DFT results

[r2SCAN] Ta3AlC2 (P63/mmc) (remark: without LO-TO splitting): highest-frequency Γ mode without LO–TO splitting = 699 cm⁻¹
[PET-MAD-S 1.6 (machine-learned potential)] Al₂LaPtGa (I4mm, no. 107) (remark: without LO-TO splitting): highest-frequency Γ mode without LO–TO splitting = 290 cm⁻¹
[rev-vdW-DF2] ZrSnSe₄ (P2/m, no. 10) (remark: without LO-TO splitting): highest-frequency Γ mode without LO–TO splitting = 235 cm⁻¹
[HSE06] AlIn3P2AsSb (P1), +1% uniaxial strain along [010] (remark: without LO-TO splitting): highest-frequency Γ mode without LO–TO splitting = 406 cm⁻¹
[PBEsol] Pt₃Si₂ (R-3m, no. 166), lattice parameters set to Co₃Si₂ values (remark: without LO-TO splitting): highest-frequency Γ mode without LO–TO splitting = 718 cm⁻¹
[r2SCAN] AgInGa₄S₄Se₄ (P-42m, no. 111), applied [110]–[001] shear of +0.75% (remark: without LO-TO splitting): highest-frequency Γ mode without LO–TO splitting = 349 cm⁻¹
[PBEsol] MoNbNi (Ima2, no. 46) (remark: without LO-TO splitting): highest-frequency Γ mode without LO–TO splitting = 341 cm⁻¹
[r2SCAN] Rb2SnMg2Te4 (C2/m) (remark: without LO-TO splitting): highest-frequency Γ mode without LO–TO splitting = 293 cm⁻¹
[PBEsol] CrB-type TaB, ε_biax = +1.6% in the (001) plane, all other strains zero (remark: without LO-TO splitting): highest-frequency Γ mode without LO–TO splitting = 612 cm⁻¹
[PBEsol+D3(BJ)-ATM+SOC] IrSF (P3m1, no. 156), pressurized to 2 GPa (remark: without LO-TO splitting): highest-frequency Γ mode without LO–TO splitting = 472 cm⁻¹
[HSE06] BaSr3O4 (Pm-3m), +1% biaxial strain in the (001) plane (remark: without LO-TO splitting): highest-frequency Γ mode without LO–TO splitting = 309 cm⁻¹
[PET-MAD-S 1.6 (machine-learned potential)] CuAgGeS₂Te (Cm, no. 8), ε_biax = +3% in the (010) plane, all other strains zero (remark: without LO-TO splitting): highest-frequency Γ mode without LO–TO splitting = 334 cm⁻¹
[r2SCAN] Ti8Fe2ZnCd (I4/mmm), +1.5% uniaxial strain along [001], other dimensions held (remark: without LO-TO splitting): highest-frequency Γ mode without LO–TO splitting = 337 cm⁻¹
[r2SCAN] Ca₂CdSeO₆ (R3, no. 146), lattice parameters set to Ca₂CdTeO₆ values (remark: without LO-TO splitting): highest-frequency Γ mode without LO–TO splitting = 637 cm⁻¹
[MACE-MPA-0 (machine-learned potential)] Mo₇Ge (Pm-3, no. 200) (remark: without LO-TO splitting): highest-frequency Γ mode without LO–TO splitting = 215 cm⁻¹
[PBEsol] ScGaAlN₃ (I4mm, no. 107), pressurized to 10 GPa (remark: without LO-TO splitting): highest-frequency Γ mode without LO–TO splitting = 744 cm⁻¹